Within r²SCAN, ZnO(0001) covered by RhO2 is found to have an interfacial energy σ of 1.61 J/m2.
Within r²SCAN with HSE06 band edges, largely disordered AgHf deposited on a-ZrO2, interfacial oxygen 4.5 nm⁻² (remark: a learned potential made the glass; doubtful) is found to have a p-type barrier height of 4.336 eV.
Within r²SCAN+rVV10, zinc-blende ZnTe(110) with a cubic SrMg(110) overlayer is found to have a minimum atom–atom distance between film and substrate of 2.89 Å and an interfacial dipole shift of -1.47 eV.
3C-SiC(110) covered by ErSb was studied in r²SCAN with HSE06 band edges (remark: this method failed its lab check; 4f levels left out), where its n-type barrier height equals 0.61 eV and its p-type barrier height equals 1.62 eV.
Within r²SCAN with HSE06 band edges, BeTe(001) covered by Pb (remark: this method failed a lab check: a barrier's change between two contacts on one III–V crystal; this method failed a lab check: a barrier's change between two nitrides or other such compounds on Si or Ge) is found to have an n-type barrier height of 1.87 eV and a p-type barrier height of 0.54 eV.
Within r²SCAN+rVV10 with HSE06 band edges, cubic Mg3NF3(100) contacted by bcc Ta(100) (remark: this method failed a lab check: a barrier's change between two metals on one substrate) is found to have an n-type barrier height of 1.51 eV and a p-type barrier height of 3.97 eV.
an InSe(0001) (P6_3/mmc)/hexagonal WS2(0001) heterostructure was studied in r²SCAN+rVV10 with HSE06 band edges, where its VBO (InSe relative to WS2) equals -0.22 eV and its CBO (InSe relative to WS2) equals -0.60 eV.
P4/nmm PrSF(001) on I41/amd BaCu2O2(001) was studied in r²SCAN+rVV10 with HSE06 band edges (remark: 4f levels left out), where its VBO (PrSF relative to BaCu2O2) equals -0.06 eV and its CBO (PrSF relative to BaCu2O2) equals -0.56 eV.
Within r²SCAN with HSE06 band edges, Zr3Cu4Si2 on ZnO(10-10) (remark: this method failed its lab check) is found to have an n-type barrier height of -0.01 eV and a p-type barrier height of 2.50 eV.
the AlxGa1−xP (x = 0.75)/GaAs interface, (001) orientation, at the in-plane lattice constant of GaAs was studied in HSE06 with spin–orbit coupling, where its CBO (GaAs relative to Al0.75Ga0.25P) equals 0.202 eV, its VBO (Al0.75Ga0.25P relative to GaAs) equals -0.746 eV, its computed band gap of Al0.75Ga0.25P equals 1.848 eV and its computed band gap of GaAs equals 1.304 eV.
a rhombohedral InF3(10-14)/rhombohedral Al2O3(11-23) heterostructure was studied in r²SCAN+rVV10 with HSE06 band edges, where its VBO (InF3 relative to Al2O3) equals -3.27 eV and its CBO (InF3 relative to Al2O3) equals -5.03 eV.
Within r²SCAN+rVV10, rock-salt NiO(100) with a cubic FeNi3(110) overlayer (remark: this method failed a lab check: work of separation) is found to have an interface separation energy of 1.95 J/m2.
Within r²SCAN+rVV10, cubic Cu3VS4(110) with a cubic La2Hf2O7(110) overlayer is found to have an interface separation energy of 0.82 J/m2, a minimum atom–atom distance between film and substrate of 1.88 Å and an interfacial dipole shift of -0.87 eV.
P63/mmc Zr3Al3C5(0001) on P-4m2 AlInAs2(112) [zincblende (110)] was studied in r²SCAN+rVV10, where its minimum atom–atom distance between film and substrate equals 2.45 Å and its interfacial dipole shift equals -2.16 eV.
the InP/In0.9375Ga0.0625As0.8125P0.1875 interface, (001) orientation, at the in-plane lattice constant of InP was studied in HSE06 with spin–orbit coupling, where its CBO (In0.9375Ga0.0625As0.8125P0.1875 relative to InP) equals -0.382 eV, its VBO (InP relative to In0.9375Ga0.0625As0.8125P0.1875) equals -0.479 eV, its computed band gap of InP equals 1.384 eV and its computed band gap of In0.9375Ga0.0625As0.8125P0.1875 equals 0.523 eV.
largely disordered Zn3Zr deposited on a-Al2O3, interfacial oxygen 4.5 nm⁻² was studied in r²SCAN (remark: a learned potential made the glass), where its work function of the separated electrode equals 4.093 eV.
Within r²SCAN+rVV10, Imm2 Cu2SnTe3(010) on F-43m ZnS(110) is found to have a minimum atom–atom distance between film and substrate of 2.35 Å and an interfacial dipole shift of -0.28 eV.
Within HSE, interfacial Ni_Ti in TiSi(101)/Si(001) (1.69 x 10^14 cm^-2) (remark: another sort of site lies lower; a lone dopant may differ; an idealized interface; the same calculation in r2SCAN failed its lab check) is found to have an interface segregation energy with respect to a bulk-like site in TiSi of -0.22 eV and a ΔφBn, doped minus clean interface of 0.12 eV.
Within dielectric-dependent PBE0, the a-Si0.5Ti0.5O1.71N0.19/4H-SiC interface (remark: a learned potential made the glass) is found to have a computed Eg (insulator) of 5.582 eV.
a zinc-blende ZnTe(100)/cubic CdSe(100) heterostructure, fit 3 was studied in HSE, where its VBO (ZnTe relative to CdSe) equals 0.90 eV. Experimentally, the interface of ZnTe with CdSe has a valence band offset of 0.7 eV (ZnTe's edge is the higher, derived from conduction offset and gaps).
Within HSE, a cubic CuI(110)/tetragonal AgInSe2(110) heterostructure (remark: not checked against measurements) is found to have a VBO (CuI relative to AgInSe2) of 0.51 eV and a CBO (CuI relative to AgInSe2) of 2.17 eV.
Within r²SCAN, crystalline Ti3Tl deposited on a-HfO2, interfacial oxygen 2 nm⁻² (remark: a learned potential made the glass; this method failed its lab check) is found to have an effective metal work function of 3.761 eV.
Pt3Tc deposited on a-Al2O3 was studied in r²SCAN (remark: a learned potential made the glass; this method failed a lab check: effective work function on HfO₂), where its effective metal work function equals 5.100 eV.
amorphous Hf2Sc2O7 on monolayer WSe2 was studied in r²SCAN (remark: a learned potential made the glass; this method failed its lab check), where its density of the dielectric equals 6.481 g/cm3 and its insulator ε∞ equals 4.061.
interfacial Pt_Zr in ZrB2(0001)/GaN(0001) (2.85 x 10^14 cm^-2) was studied in HSE (remark: a lone dopant may differ; an idealized interface; the same calculation in r2SCAN failed its lab check on Si and Ge), where its relative energy when substituting for Zr in the first ZrB2 atomic layer (main interface site = 0) equals 0.00 eV and its substitutional impurity energy on the zirconium site in the bulk region of ZrB2, referenced to the principal interface site equals 2.86 eV.
Within r²SCAN+rVV10, I4/mcm Co2B(211) on C2/m As2Te3(201) (remark: this method failed a lab check: work of separation) is found to have an interface separation energy of 1.75 J/m2.
Within r²SCAN with HSE06 band edges, Ta3Ir deposited on a-HfO2 (remark: a learned potential made the glass; doubtful) is found to have a p-type barrier height of 4.104 eV.
β-Ga2O3(001) covered by Mo2B was studied in r²SCAN, where its interfacial energy σ equals 2.24 J/m2.
Within r²SCAN+rVV10, bcc Na(110) with a delafossite PtCoO2(01-12) overlayer is found to have an interface separation energy of 1.55 J/m2, a minimum atom–atom distance between film and substrate of 2.21 Å and a contact potential difference Φ(PtCoO2) − Φ(Na) of 2.28 eV.
Os3Mg deposited on a-Al2O3 was studied in r²SCAN (remark: a learned potential made the glass), where its work function of the separated electrode equals 3.369 eV and its unrelaxed work of separation equals 2.061 J/m2.
monolayer α-In2Se3 (octahedral In down) on Mo(111) was studied in r²SCAN+rVV10 with HSE06 band edges (remark: the sheet didn't stay whole; this method failed a lab check: a barrier's change between two contacts, against spectra), where its n-type barrier height equals 0.116 eV and its p-type barrier height equals 1.422 eV.
Within r²SCAN with HSE06 band edges, largely disordered CaW on amorphous Al2O3 with 7 O/nm² between them (remark: a learned potential made the glass; doubtful) is found to have a p-type barrier height of 5.127 eV.